Calculated properties

Formula & Space group & System & Functional & Remark & Result \\
\hline
In2Ga3Sb5 & Cm & neutral Sb vacancy (site 1 of 5), 30-atom cell & DFT-PBEsol & doubtful: it relaxed to a cell whose proportions differ from the given one's by over 8% & density of states within about 0.4 eV of the Fermi level 0.201 states/eV per atom \\
Na2BaCdSb2 & Pmc21 & - & SevenNet-l3i5 (machine-learned potential) & - & volume 32.0 Å³ per atom \\